- InGaNAs [R3m], (112̄0) surface, 3.7 Å slab: HISS VBM depth below vacuum 5.99 eV
- Mg2Ir5B2As [P4/mbm]: MS-B86bl near-Fermi-level density of states (DOS, window half-width ≈ 0.4 eV) 0.253 states/eV per atom
- Ag₂HgSnSe₄ (silver mercury tin selenide) [Pmn2₁], vanadium substituting for Sn, 1/4 substitution: GGA-PBEsol energy of substitution -0.15 eV
- BaTiH₄ (barium titanium hydride) [R3̄m], neutral Ba vacancy, 42-site supercell: GGA-PBEsol near-Fermi-level density of states (DOS, window half-width ≈ 0.4 eV) 0.159 states/eV per atom
- Sr2PtZn [Amm2], Hg substituting for Zn, 1 in 6: BLYP near-Fermi-level density of states (DOS, window half-width ≈ 0.4 eV) 0.531 states/eV per atom
- SrNiTeO₆ [P312]: PBEsol+DMFT largest paramagnetic-state d-shell local moment at long times 0.013 μB, maximum equal-time d-shell moment 1.170 μB
- Hf6CoGa2 [P-62m], Mo substituting for Hf (13-fold site), 8.33% Mo: optPBE-vdW near-Fermi-level density of states (DOS, window half-width ≈ 0.4 eV) 0.906 states/eV per atom
- HfMnO4 [P2/c]: r²SCAN (remark: not the ground state) calculated maximum gap around the Fermi energy 1.340 eV, calculated electronic gap between occupied and empty levels 1.340 eV
- Pd₈AuIn₂ intermetallic [Immm], (001) surface, 12.0 Å slab: r²SCAN vacuum work function 4.75 eV
- TiVFeCo [F-43m], (110) surface, 8.2 Å film: GGA-PBEsol vacuum work function 4.40 eV
- ordered Mg₀.₁₂₅Zn₀.₈₇₅S₀.₆₂₅Te₀.₃₇₅ [Cm], Bi substituting for S (site 4 of 5), 1/10 substitution: SOGGA (remark: doubtful: the moment doesn't fit the electron count, so bands are partly filled on this k-mesh) total magnetization of the cell 0.779 μB, maximum local spin moment 0.187 μB
- BaCF [C2/m], (010) surface, 10.8 Å slab: GGA-PBEsol (remark: doubtful: the cell isn't fully relaxed) conduction band minimum below the vacuum level 1.11 eV
- delta-Pd2Al3 [P-3m1], Zn substituting for Pd, 1 in 18: LDA (remark: doubtful: it includes the strain energy of another functional's geometry) energy of substitution 1.78 eV
- Ba₂GeBi₂ [C2/m]: PET-OMAD-S+D3(BJ) (machine-learned potential) B_0 33 GPa
- ScZr₂PdCu₂Al₃ [Amm2], Au substituting for Pd, 1/4 substitution: HSE (remark: doubtful: it includes the strain energy of another functional's geometry) energy of substitution 0.76 eV
- Li4Cl3Br [Pm-3m], Pb substituting for Li (next to 6 Cl), 1 in 32: r²SCAN reflectance R at λ = 589 nm 9.141 %, RI at 589 nm 1.866, imaginary part of the refractive index at 589 nm 0.019, RI at 193 nm 2.110, imaginary part of the refractive index at 193 nm 0.237